## B2 LuAu in Pm-3m
r²SCAN results
phonon-limited resistivity at 300 K along the best direction in r2SCAN: 18.18 μΩ cm

## RaPdH2 in #123
r²SCAN+rVV10 results
volume: 16.1 Å³ per atom

## Tl2Ag2SiS4 in #72
r²SCAN+rVV10 results
volume: 23.1 Å³ per atom

## BaCd2 in #74
GGA-PBEsol results
logarithmic mean energy of the phonons that couple: 6.3 meV
product of λ and the phonons' mean square energy: 21 meV²

## β-Sn-type indium antimonide
r²SCAN results
energy of formation: -0.04 eV per atom
experimental value: InSb (ZnS type, F-43m): formation enthalpy -30.7 kJ/mol, or -0.159 eV/atom (298 K)

## AlSnTe in R-3m
r²SCAN+rVV10 results
net moment: 0.00 μB per atom

## IrPtP in F-43m, wavelength: 800, thickness: 10
GGA-PBEsol results
yellowness b*: 5
chroma C*: 7
share of sunlight that a flat surface absorbs: 43 %
transmittance of daylight through a film 10 nm thick: 19 %
width of the hyperbolic range of photon energy: 0.00 eV
contrast of the reflectance between polarisations at 800 nm: 0 points

## K2HgF2 in #139
G₀W₀@r²SCAN, before the exciton results
calculated band gap by G0W0, before the exciton: 2.76 eV